CaCu5-type Cu₅Sr / DFT (r2SCAN) / ΔHf: -0.1 eV atom⁻¹
Nb₂SnSe₄ in R3̄m, #166 / r2SCAN+rVV10 / ΔHf: -0.9 eV atom⁻¹
CsSeO3 in Cc / r2SCAN+rVV10 / ΔHf: -1.3 eV atom⁻¹
Ti3Ir2PdGa3 in P-62m / DFT (r2SCAN) / ΔHf: -0.8 eV atom⁻¹
PdPbF₄ in I4/mcm, #140 / DFT (r2SCAN) / ΔHf: -2.0 eV atom⁻¹
lithium hexafluoroniobate in Fm3̄m, #225 / DFT (r2SCAN) / ΔHf: -3.4 eV atom⁻¹
TlRu3Te3 in P63/m / r2SCAN+rVV10 / ΔHf: -0.1 eV atom⁻¹
CaYSi4 in P6/mmm / DFT (r2SCAN) / ΔHf: -0.4 eV atom⁻¹
CsKLiGaF6 in P4/nmm / DFT (r2SCAN) / ΔHf: -3.1 eV atom⁻¹
RhTeCl in Pmmn, #59 / r2SCAN+D4 / ΔHf: -0.6 eV atom⁻¹
MnAgRb₂Cl₆ in Fm3̄m, #225 / r2SCAN+U+rVV10 / ΔHf: -1.6 eV atom⁻¹
CaMgMo2O8 in P-3m1 / DFT (r2SCAN) / ΔHf: -2.6 eV atom⁻¹
ZnHgI₄ in Pban, #50 / vdW-DF-cx / ΔHf: -0.4 eV atom⁻¹
BiTl₂Au₃ in P6̄m2, #187 / DFT (PBE) / ΔHf: 0.1 eV atom⁻¹
Rb₂Na₃C₂N₇ in Fmmm, #69 / DFT (PBEsol) / ΔHf: -0.4 eV atom⁻¹
ZnAu₂Cs in R3̄m, #166 / r2SCAN+rVV10 / ΔHf: -0.2 eV atom⁻¹
yttrium amide in P6₃/m, #176 / r2SCAN+D3 / ΔHf: -0.7 eV atom⁻¹
Co₃SiP₅ in Pmn2₁, #31, spin-paired calculation / DFT (r2SCAN) / ΔHf: -0.4 eV atom⁻¹
Cr2SeS2 in P-1 / DFT (r2SCAN) / ΔHf: -1.0 eV atom⁻¹
V₃Nb₂K₃O₁₄ in P31m, #157 / DFT (r2SCAN) / ΔHf: -2.6 eV atom⁻¹
CHAsO in Cmc2₁, #36 / optB86b-vdW / ΔHf: -0.1 eV atom⁻¹
IrCaNaH₆ in F4̄3m, #216 / DFT (r2SCAN) / ΔHf: -0.6 eV atom⁻¹
BePtSi in F4̄3m, #216 / DFT (r2SCAN) / ΔHf: -0.5 eV atom⁻¹
HgSO₃F in P1̄, #2 / r2SCAN+D4 / ΔHf: -1.3 eV atom⁻¹
ZnHgGeS₄ in I4̄, #82 / DFT (r2SCAN) / ΔHf: -0.5 eV atom⁻¹
CeCl2F6 in Cm / DFT (r2SCAN) / ΔHf: -2.3 eV atom⁻¹
perovskite-type Rh₃LaB / DFT (PBEsol) / ΔHf: -0.7 eV atom⁻¹
AlInS₃ in Cc, #9 / HSE06+D3 / ΔHf: -1.0 eV atom⁻¹
CdCu₂SrCl₆ in P312, #149 / r2SCAN+D3 / ΔHf: -1.5 eV atom⁻¹
IrSrSb in P2₁3, #198 / DFT (r2SCAN) / ΔHf: -0.7 eV atom⁻¹
Cd₃Se₂Br₂ in P4̄m2, #115 / r2SCAN+rVV10 / ΔHf: -0.8 eV atom⁻¹
PdTiTe2 in Pmn21 / DFT (PBEsol) / ΔHf: -0.6 eV atom⁻¹